Formula & Case & Functional & Remark & Result \\
\hline
a 2-atom Zn cluster on bare GaAs(110) & lowest form found, unreacted with the surface & rev-vdW-DF2 & the same calculation in r2SCAN+rVV10 missed its lab check & energy gain per atom on clustering of isolated adatoms (positive if clustering is favourable) -0.05 eV; energy required to detach a single atom from the cluster onto the bare surface as an isolated adatom -0.09 eV; energy per atom relative to the bulk metal 0.48 eV; mean adsorption energy per atom relative to free atoms (positive = exothermic) 0.63 eV \\
hydroxylated monoclinic HfO$_2$($\bar{1}$11) slab carrying 2.3 bridging and 2.3 terminal OH groups per square nanometer & band of the bend of OH bonded to Hf (one mode per cell) at the reacting site before the step O-H* + MoF6 → O-MoF5* + HF, simulation cell of 1.3 nm² & rev-vdW-DF2 & such values missed their lab check in r2SCAN+rVV10; other bonds also changed, which the equation doesn't show & harmonic frequency 680 cm^-1 \\
the gas-phase dissociation CoCp(SMe2) → CoCp + Me2S & - & PBE0-D3(BJ)//ωB97X-D3(BJ) & not checked against measurements & BDE at 0 K 1.46 eV \\
gaseous MoO2EtCl & name: chloro(ethyl)dioxomolybdenum & binary-encounter-Bethe (BEB) theory on G0W0 levels//ωB97X-D3(BJ) & not checked against measurements & 12 eV total electron ionisation (EI) cross-section 0.132 Å²; 15 eV total electron ionisation (EI) cross-section 1.54 Å²; 20 eV total electron ionisation (EI) cross-section 5.22 Å²; 30 eV total electron ionisation (EI) cross-section 10.5 Å²; 50 eV total electron ionisation (EI) cross-section 15.1 Å²; 70 eV total electron ionisation (EI) cross-section 16.3 Å² \\